DFT results

zinc-blende Sn0.5Ge0.5; PET-OMat-S (machine-learned potential); relative energy E_rel (reference: P3m1 structure) -46.05 meV per atom
3C-SiC (F-43m); GFN1-xTB (tight binding); relative energy E_rel (reference: P3m1 structure) -16.78 meV per atom